## orthorhombic dibarium silicide (Pnma, No. 62)
r2SCAN results
average volume per atom: 38.6 A^3/atom

## monoclinic SnGa4O8 (C2/m, No. 12)
HSE06 results
net magnetization: 0.00 μB/atom

## KInO (C2/m), (31-1) surface
r²SCAN+rVV10 results
remark: about 0.9 eV less on a face of like energy
semilocal EA: 2.16 eV
semi-local DFT ionization potential (IP): 2.83 eV

## hexagonal Bi2ZnY6 (P-62m, No. 189)
r2SCAN results
net magnetization: 0.68 μB/atom

## cubic AgSi15C16 (I-43m, No. 217)
r2SCAN results
E_f: -0.09 eV/atom

## Ni2Pd (I4/mmm), (102) surface
r2SCAN results
work function φ: 4.61 eV

## triclinic Ga4Sr3O9 (P-1, No. 2)
HSE06 results
E_f: -2.41 eV/atom

## hexagonal Ti3Se3S (P6_3/m, No. 176), (30-31) face
r2SCAN results
r2SCAN-calculated hydrogen adsorption energy ΔE_H: -0.45 eV
r2SCAN-calculated nitrogen adsorption energy ΔE_N: -0.89 eV
r²SCAN adsorption energy difference ΔE_H* − ΔE_N*: 0.44 eV

## orthorhombic Ti3Se (Cmcm, No. 63), native Se interstitial (Se_{i})
r2SCAN results
E_bind (single Se interstitial): 0.06 eV
partial atomic volume of a single added Se atom: 22.5 Å3
Se-induced change in net cell magnetic moment (one atom added): 0.00 Bohr magnetons

## Pb7MgZr8O24 (P1)
B3LYP results
remark: without LO-TO splitting
top zone-centre optical mode: 785 cm^-1

## monoclinic Al3FeMn2 (C2/m, No. 12)
r2SCAN results
average volume per atom: 13.6 A^3/atom

## orthorhombic Co3La4O9 (Pnma, No. 62)
r2SCAN results
max. atomic moment: 2.38 Bohr magnetons
saturation magnetic polarisation Js: 0.00 T
energy gain of the FM state over the most stable alternative spin configuration: -93 meV per magnetic atom

## hexagonal InAuNd (P-62m, No. 189)
r2SCAN results
mean formation energy of a set of vacancies: 1.34 eV

## cubic LuBa2SbO6 (Fm-3m, No. 225)
r2SCAN results
D_calc: 7.57 g/cm³
energy relative to the most stable decomposition products: -120 meV/atom
atomization energy per atom: 5.75 eV/atom

## monoclinic SiC6P2H18Cl4 (P2_1/c, No. 14)
r²SCAN+rVV10 results
net magnetization: 0.00 μB/atom

## rhombohedral InBi2Te4 (R-3m, No. 166)
r²SCAN+rVV10 results
E_f: -0.28 eV/atom

## CaBe2Ge2-type Ni2ThP2, (1 1 2) face
the study of adsorption in HSE06+D4 (starting from r²SCAN's structures) results
COOH adsorption energy (HSE06+D4): -2.39 eV
COOH adsorption energy minus HCOO adsorption energy using HSE06 with Grimme's D4 dispersion correction: 0.86 eV
HCOO adsorption energy (HSE06+D4): -3.25 eV

## Sc15IrGe32 (Cm), dilute Ir solute
r2SCAN results
remark: with the Ir on Ge
dissolution energy of the dopant: 0.20 eV
dopant solution enthalpy ΔH_sol at the solid solubility limit: 1.52 eV
change in supercell volume induced by a single dopant atom: -0.1 Å3

## Bi4Ge3O12 (I-43d)
r²SCAN+rVV10 results
E_f: -1.65 eV/atom

## orthorhombic Pt6HfMg5 (Cmmm, No. 65)
RPBE results
remark: −1.28 eV on another face
CO adsorption energy (RPBE): -0.856 eV

## BeCdSn2As4 (I-42m)
r²SCAN+rVV10 results
formation energy E_f of the most favorable swap defect between two different elements: 0.60 eV

## HfGe (Pnma)
r2SCAN results
net magnetization: 0.00 μB/atom

## orthorhombic Sn3KAs3 (Pnma, No. 62)
r²SCAN+rVV10 results
hydrogenic donor ionization energy ED: 17.2 meV
effective Bohr radius of a hydrogenic donor: 26.2 Å
static permittivity εs in the screened Coulomb potential of a point charge: 15.7

## monoclinic CuGeSiP3 (Cm, No. 8), (0 1 0) face, sites: 1
RPA, on RPBE's structures results
ΔE_ads of CO at the RPA level: -0.36 eV